First-principles data

| crystal | case | method | remark | result |
|---|---|---|---|---|
| C occupying an interstitial site at the coincidence boundary between Al3Sc(111) and N-terminated TiN(111) | one solute atom per 0.87 nm², with TiN strained -3.4% and -3.4% to fit a 1:4 surface-cell match at 0° rotation | DFT-r2SCAN | not checked against measurements; an idealized interface, with no sites tried inside the TiN; the conductor would break within itself first | E_seg^FS, interstitial solute from bulk Al3Sc to the TiN fracture surface (negative = bound) -0.88 eV |
| B in an interstitial site at the commensurate Al3Sc(111)/TaN(0001) interface, TaN in the WC-type structure with N termination | one solute atom per 0.87 nm², with TaN strained -1.6% and -1.6% to fit a 1:4 surface-cell match at 0° rotation | DFT-r2SCAN | not checked against measurements; an idealized interface, with no sites tried inside the TaN; the conductor would break within itself first; the fracture surfaces are metastable | surface segregation energy of an interstitial solute from bulk Al3Sc onto the Al3Sc fracture surface (< 0 when bound) -1.09 eV |
| interstitial O at the coincidence interface of Al3Sc(111) with two sheets of graphene | solute coverage of one atom per 0.87 nm², surface unit cells matched 3:16, relative rotation 30°, 1.8% and 1.8% strain on graphene | r2SCAN+rVV10 | not checked against measurements; an idealized interface, with no sites tried inside the graphene | free-surface segregation energy from an interstitial site in bulk Al3Sc (negative if bound) (solute on the graphene fracture surface) 4.00 eV |
| interstitial O at the coincidence interface of Al3Sc(111) with Si-terminated 3C-SiC(111) | one solute atom per 1.16 nm², matched at 4:13 surface cells, rotated by 13.9°, SiC strained by 4.1% and 4.1% | DFT-r2SCAN | not checked against measurements; an idealized interface, with no sites tried inside the SiC; the conductor would break within itself first | surface segregation energy of an interstitial solute from bulk Al3Sc onto the Al3Sc fracture surface (< 0 when bound) -1.64 eV |
| C in an interstitial site at the Al3Sc(111)–Ru(0001) coincidence boundary | 0.87 nm² of interface per solute atom, supercell with 3:13 surface cells, rotation angle 16.1°, in-plane strains in Ru of 2.7% and 2.7% | DFT-r2SCAN | not checked against measurements; an idealized interface, with no sites tried inside the Ru; the conductor would break within itself first | surface segregation energy of an interstitial solute from bulk Al3Sc onto the Al3Sc fracture surface (< 0 when bound) -0.67 eV |
| interstitial C at the metastable form of the coincidence interface of Al3Sc(111) with N-terminated wurtzite AlN(000-1) | one solute atom per 1.16 nm², with AlN strained 3.2% and 3.2% to fit a 4:13 surface-cell match at 13.9° rotation | DFT-r2SCAN | not checked against measurements; an idealized interface, with no sites tried inside the AlN; the clean interface may be only metastable; the conductor would break within itself first; the fracture surfaces are metastable; includes a transfer of charge that parted faces wouldn't have | E_seg^FS, interstitial solute from bulk Al3Sc to the AlN fracture surface (negative = bound) -2.02 eV |